DFT results

Calculations on the surface reaction WOCl4_ad → WOCl3_ad + Cl_ad on Si-terminated WSi2(112) (tetragonal phase) in the presence of 7.2 coadsorbed H per nm² (supercell area of 1.24 nm²) with optB88-vdW//rev-vdW-DF2 (remark: the same calculation in rev-vdW-DF2 missed its lab check on clean surfaces' barriers; the layer rearranges into a higher form than its reference, and a lower one may exist; the clean surface was searched harder than the layer; DFT didn't follow the whole path; the clean surface's value is doubtful; it binds differently on the clean surface) yield a ΔE_TS relative to the clean surface (gas-phase reference for both) of 1.20 eV. Calculations on the reaction MoH2Cp2* → MoH2(Cp)* + (Cp)* on Mo(110) precovered with 1.1 (Cp) per nm² (supercell area of 1.75 nm²) with optB88-vdW//rev-vdW-DF2 (remark: the same calculation in rev-vdW-DF2 missed its lab check on clean surfaces' barriers; the clean surface was searched harder than the layer) yield a ΔE_TS relative to the clean surface (gas-phase reference for both) of 0.19 eV. With RPBE//rev-vdW-DF2, we obtain for the dissociation of adsorbed (CH3)2NNH2 into adsorbed CH3N(CH2)NH2 and H on CH2CHCHCH2-precovered Ru(0001) (2.0 CH2CHCHCH2 per nm²) (supercell area of 1.02 nm²) a ΔE_TS relative to the clean surface (gas-phase reference for both) of 0.77 eV. With RPBE//rev-vdW-DF2, we obtain for the reaction SiH2I2* → SiHI2* + H* on Co/Si-terminated CoSi(100) precovered with 3.4 CO per nm² (1.17 nm² cell) (remark: the clean surface's value is doubtful) a ΔE_TS relative to the clean surface (gas-phase reference for both) of -0.27 eV.